- BN0.929As0.071 (P63/mmc), random alloy: r2SCAN+rVV10 (remark: The cell didn't keep the structure that is given, since its atoms moved up to 2.0 Å from their sites and it was strained by 18%, so its values are those of a distorted form) formation energy -1.2 eV per atom
- V0.25Cd0.75S (P63mc, no. 186), randomly substituted solid solution: r2SCAN+rVV10 formation energy -0.8 eV per atom